pristine (100) facet of ZrN, recoil ejection of N from the surface, outermost N atom with 5 N-Zr bonds to the surface, recoil along the outward surface normal, 0.84 nm² cell, 0 K; r2SCAN meta-GGA (remark: not checked against measurements); single-point removal energy of neutral N with no geometry optimization 8.38 eV